Compound, Symmetry, Case, Theory, γ_surf [J m-2]
(010)-oriented LaNi2PtB surface, #74, NM calculation, r²SCAN, 1.67
(101)-oriented LaCu3Si2 surface, #12, -, r²SCAN, 1.29
(111)-oriented Zr6Pd7Ga16 surface, #225, -, r²SCAN, 1.32
(010)-oriented CaTcO3 surface, #62, -, r²SCAN, 1.47